Computed values

α-Al2O3 in R-3c, Tc on Al's site, charge -1, spin 1/2, about C3 symmetry, nucleus: Al with 6 O at 1.84 to 2.02 Å, 2.76 Å from the atom with the most spin, mean of 3 alike by r2SCAN on HSE06 geometries -> ²⁷Al quadrupolar coupling constant -1.39 MHz, Voronoi spin population of the atom 0.001 electrons
wurtzite aluminum nitride in P6₃mc, nearest-neighbor Hf_Al–S_N pair, charge +1, spin 1/2, about Cs symmetry, nucleus: Al with 4 N at 1.86 to 1.96 Å, 2.83 Å from the atom with the most spin by HSE06 -> ²⁷Al quadrupolar coupling constant -5.53 MHz, EFG asymmetry parameter η 0.86, Voronoi spin population of the atom 0.018 electrons, site-projected net spin of s character (PAW sphere) 0.002 electrons, p-orbital spin population in the atom's PAW sphere -0.001 electrons, d-projected spin magnetization within the atom's PAW sphere 0.006 electrons